Computed values

Within optB86b-vdW, Sb2OS2 in P21/m, #11 is found to have a ρ of 5.18 g/cm^3 and a decomposition energy ΔEd (compound minus competing phases) of 26 meV atom⁻¹. As measured, Sb2OS2 (kermesite, P-1) has a density of 4.68 g/cm³.

LiBiSe2 in Fdd2 was studied in DFT-HSE06, where its calculated band-gap energy equals 0.96 eV.